{"formula": "Sm3Os2O10", "sg": "P-1", "case": "189Os Mössbauer effect", "xc": "r2SCAN", "quadrupole coupling (Os) [mm/s]": -12.36, "field gradient Vzz (Os) [×10²¹ V/m²]": -17.4, "field gradient's asymmetry (Os)": 0.80}